uncovered Co(0001) compared with a SiOCH surrogate, methylated amorphous SiO₂ carrying 2.8 Si-bound CH₃ and 1.4 OH per nm², initial uptake of bis(ethylcyclopentadienyl)ruthenium after the inhibitor ethanol (100 Pa; a full layer wherever it stays), gas-phase precursor at a pressure of 10 Pa by transition-state theory on rev-vdW-DF2//r2SCAN+rVV10 (no better than guessing on published processes) (remark: this method missed its lab check on sticking probabilities; first steps on ideal surfaces, not a film's selectivity; one patch of a glass that a learned potential made; the slab may have a lower form; this approach missed its lab check on selectivity; uptake on Co(0001) is rough; uptake on SiOCH is rough) -> log10[uptake rate on Co(0001) / uptake rate on SiOCH] at 250 °C -8.4, log10[uptake rate on Co(0001) / uptake rate on SiOCH] at 350 °C -7.8